First-principles data

interstitial H in amorphous In-Ga oxide (In:Ga = 1:5), 180-atom sample no. 3 by DD-PBE0 + transition-state theory with r2SCAN prefactors (remark: a learned potential made the glass; the activation energy is too high, to judge by measurements; the highest saddle's energy is only estimated) -> activation energy of the defect's diffusivity (charge +1, 100 to 400 °C) 1.71 eV, log10 of the diffusivity's Arrhenius prefactor in cm²/s (charge +1, 100 to 400 °C) -0.2